Simulation summary

formula, space group, method, magnetic moment per atom [μB per atom]
V3C2As, P63/mmc, r²SCAN, 0.1
ScHfNb, P4/nmm, r²SCAN, 0.1